DFT results

Q: What does GGA-PBEsol give for LuSc2InN [#123]?
A: The volume is 18.1 Å³/atom.

Task: estimate the r²SCAN result for Hg3S2Te [R3m].
Answer: volume 29.1 Å³/atom

Task: estimate the r2SCAN+rVV10 result for SrAg2PbCl6 [#148] (at 1.5 GPa).
Answer: volume 26.7 Å³/atom

Task: estimate the r²SCAN result for K6O2S [#162].
Answer: volume 30.7 Å³/atom

Task: estimate the EAM (force field) result for PtPdCo3Ni [#160].
Answer: volume 12.3 Å³/atom

Task: estimate the PET-OMAD-S (machine-learned potential) result for In3AlP4 [R3m].
Answer: volume 24.1 Å³/atom

Task: estimate the HSE result for HfZrTi2Ta4Ge4 [Amm2].
Answer: volume 17.7 Å³/atom

Task: estimate the MACE-MPA-0 (machine-learned potential) result for DySc4 [#139].
Answer: volume 26.0 Å³/atom